Calculated properties

Compound	Space group	Case	Functional	V/N [Å^3/atom]
orthorhombic ordered In$_{0.75}$Ga$_{0.25}$P$_{0.25}$As$_{0.75}$	Pmm2	-	PBEsol	26.1
tetragonal ordered Ba$_{0.5}$Ca$_{0.5}$TiO$_3$	P4/mmm	at a pressure of 3 GPa	PBE	12.2
rhombohedral CdSnPSb	R3m	-	PBEsol	29.4
FeB-type TiSi	-	+2% isotropic strain within the (100) plane	MACE-MPA-0 (machine-learned potential)	15.0
orthorhombic Ru$_2$Rh	Cmcm	-3% isotropic strain within the (100) plane	PBEsol	12.9
rhombohedral ScYTi$_2$O$_6$	R32	at a pressure of 4.5 GPa	PBE	11.1
tetragonal TaSbSe$_5$	I4mm	-	PBEsol	44.7
rhombohedral Ag$_2$I$_3$	R$\bar{3}$c	at a pressure of 1.5 GPa	GFN1-xTB (tight binding)	31.4